Simulation summary

Task: estimate the r2SCAN+rVV10 result for Tb$_{7}$CoI$_{12}$ (#148) (remark: 4f moments left out).
Answer: net magnetic moment 0.0 μB/atom